First-principles data

compound & system & method & remark & log10 of the high-pressure-limit rate constant (cm³ molecule⁻¹ s⁻¹) at 100 °C & log10 of the high-pressure-limit rate constant (cm³ molecule⁻¹ s⁻¹) at 200 °C & log10 of the high-pressure-limit rate constant (cm³ molecule⁻¹ s⁻¹) at 300 °C & log10 of the high-pressure-limit rate constant (cm³ molecule⁻¹ s⁻¹) at 400 °C \\
\hline
gas-phase protolysis Rh(MeCp)(chd) + HI → Rh(chd)I + MeCpH & MeCpH: 1-methylcyclopentadiene, chd: 1,3-cyclohexadiene & transition-state theory with Eckart tunneling on ωB97M-V//ωB97X-D3(BJ) & this method missed its lab check on rates & -22.2 & -20.4 & -19.2 & -18.4 \\